| Compound | Theory | Remark | Result |
|---|---|---|---|
| PH3 adsorption on Si-terminated MnP-type RhSi(011), axes ordered b < a < c | rev-vdW-DF2 | - | d_min(P–Rh), adsorbate P to surface Rh 2.32 Å; length of the longest P-H bond within the adsorbed species 1.43 Å |
| PH2(ads) on Rh(111) | rev-vdW-DF2 | some starts fell apart, so it may be short-lived | d_min(P–Rh), adsorbate P to surface Rh 2.25 Å; r(P–H) within the adsorbate 1.43 Å |